LuCo3B2 (P6/mmm), neutral cobalt vacancy (V_Co), 36-atom cell, from the pure elements by HSE06 (remark: doubtful: it includes the strain energy of another functional's geometry) -> defect formation energy 2.1 eV
Ca4Zn2Al (R-3m) by LDA -> elastic constant C33 68.34 GPa, elastic constant C44 22.43 GPa, Poisson's ratio (Hill average) 0.282, longitudinal speed of sound in a polycrystal 4.478 km/s, transverse speed of sound in a polycrystal 2.469 km/s, elastic Debye temperature 279.4 K